Simulation summary

ωB97X-D3(BJ) predicts that the TiHF3···GeH3F product complex formed by gas-phase ligand exchange between TiF4 and GeH4 (in the singlet electronic state) has a distance between the Ti and F atoms whose bond is broken in the reaction of 2.21 Å, a MBO of the Ti–F bond that breaks in the reaction of 0.22, a distance between the Ge and H atoms whose bond is broken in the reaction of 3.87 Å, a MBO of the Ge–H bond that breaks in the reaction of 0.00, a titanium–hydrogen distance for the bond that the reaction forms of 1.67 Å and a MBO(Ti–H) for the bond formed during the reaction of 0.97.

ωB97X-D3(BJ) gives the WOClF3···TiCl3F product complex formed by gas-phase ligand exchange between WOF4 and TiCl4 (in the singlet electronic state) a titanium–fluorine distance for the bond that the reaction forms of 1.85 Å and a MBO(Ti–F) for the bond formed during the reaction of 0.64.